First-principles data

* ScCo2Si2 (space group I4/mmm), (100) surface, 7.5 Å film: PBEsol average nearest-neighbour interatomic distance 2.335 Å, film thickness t from the outermost nuclear positions 5.882 Å, shortest interatomic contact 2.201 Å
* chromium zirconium nitride CrZrN2 (space group P4/mmm), (110) slab, 8.8 Å film: PBEsol N(E) within ~0.2 eV of EF 0.356 states/eV per atom, spin polarisation in the vicinity of the Fermi level 38.14 %, highest spin moment of any atom 2.393 μB
* molybdenum tin sulfide Mo3SnS8 (space group P-6m2), V(Mo)[0] defect (site 2 of 2), 36-atom cell, from the pure elements: PET-OMAD-S (machine-learned potential) (remark: doubtful: it includes the strain energy of another functional's geometry) E_f 6.27 eV
* cesium silver oxide CsAgO (space group I4/mmm), V(O)[0] defect, 36-atom cell: PBE average outward displacement of the defect's nearest neighbors -0.043 Å, maximum displacement of a host atom from its unrelaxed position 0.188 Å